DFT results

formula	case	functional	result
gaseous Si(nBu)F2⁺	singlet, cation of: butyldifluorosilicon	ωB97X-D3(BJ)	zero point energy (ZPE) 3.530 eV
gaseous BCl2(OSiMe3)	name: dichloro(trimethylsiloxy)borane	ωB97X-D3(BJ)	zero point energy (ZPE) 3.364 eV
gaseous Cu(thd)	name: (2,2,6,6-tetramethyl-3,5-heptanedionato)copper	ωB97X-D3(BJ)	zero point energy (ZPE) 7.737 eV
gaseous c-C2H4O	name: ethylene oxide	ωB97X-D3(BJ)	zero point energy (ZPE) 1.580 eV; lowest harmonic frequency 825 cm⁻¹; largest harmonic wavenumber 3215 cm⁻¹
gaseous SiHBr2⁻	singlet, anion of: dibromosilyl radical	ωB97X-D3(BJ)	zero point energy (ZPE) 0.262 eV
gaseous Ti(NH2)2(NMe2)2⁺	doublet, cation of: diamidobis(dimethylamido)titanium	ωB97X-D3(BJ)	zero point energy (ZPE) 5.811 eV
gaseous WBr6	name: tungsten hexabromide	ωB97X-D3(BJ)	zero point energy (ZPE) 0.142 eV; lowest harmonic frequency 36 cm⁻¹; largest harmonic wavenumber 269 cm⁻¹
gaseous CH3CHFCH3⁺	doublet, cation of: 2-fluoropropane	ωB97X-D3(BJ)	zero point energy (ZPE) 2.502 eV